Calculated properties

PET-OMat-S+D3(BJ) (machine-learned potential) predicts that Sc6InAlN8 [R3m] (remark: without LO-TO splitting) has an ω_max(Γ) of 666 cm-1.